Computed values

PBE+D3(BJ) run on MoSnS₃Se in P3m1 finished: cell volume per atom = 20.1 Å³ per atom
GFN1-xTB (tight binding) run on Ga4P2SbAs in Cm, +2.4% biaxial strain in the (001) plane finished: cell volume per atom = 25.0 Å³ per atom
DFT-r2SCAN run on inverse perovskite La₃InN finished: electronic DOS in a window of about ±0.2 eV centered on the Fermi energy = 0.434 states/eV per atom
r2SCAN+D3(BJ) run on Zn₂Si₂Se₃Te₃ in Cm (remark: doubtful: it includes the strain energy of another functional's geometry) finished: formation energy = -0.18 eV/atom
DFT-PBEsol run on RuFe₂Ni in P4/mmm, +1% uniaxial strain along [001] finished: net magnetic moment μ = 1.30 μB per atom
DFT-PBEsol run on RuNiSi₄ in R3̄m, at 6 GPa finished: cell length a = 3.813 angstrom, length of lattice vector c = 19.22 angstrom, crystallographic density Dx = 5.601 g/cc, mean nearest-neighbour distance = 2.323 angstrom, min. Ru–1NN distance = 2.381 angstrom, maximum distance from Ru to its first-shell neighbors = 2.424 angstrom
SevenNet-0 (machine-learned potential) run on La4BiSb3 in Pm-3m finished: formation energy = -1.22 eV/atom
DFT-r2SCAN run on Sc₂InN₃ in P4/mmm, +3% uniaxial strain along [001] finished: computed smallest valence-to-conduction band gap at the same k-point = 0.760 eV
DFT-PBEsol run on LuVO₃ in Pm3̄m finished: cell volume per atom = 10.6 Å³ per atom
Stillinger-Weber (force field) run on Cd₃ZnSe₄ in P2₁ finished: isotropic shear modulus μ (Hill approximation) = 31.31 GPa, polycrystalline Young's modulus (Hill) = 79.43 GPa, VRH Poisson's ratio = 0.268, isotropic aggregate VP = 4.182 km s⁻¹, transverse elastic wave velocity in the polycrystal = 2.353 km s⁻¹, elastic-constant Debye temperature TD = 261.9 K
DFT (LDA) run on w-BN, at 8 GPa finished: static dielectric constant ε0 = 6.6 [experiment: BN (hexagonal, P63/mmc) at ambient pressure: static permittivity 4 (ceramic, at 1 MHz, hot-pressed)]
DFT-r2SCAN run on Hf₃InN₄ in Pm3̄m finished: VRH Poisson's ratio = 0.280, isotropic aggregate VP = 5.731 km s⁻¹, transverse elastic wave velocity in the polycrystal = 3.166 km s⁻¹, elastic-constant Debye temperature TD = 458.7 K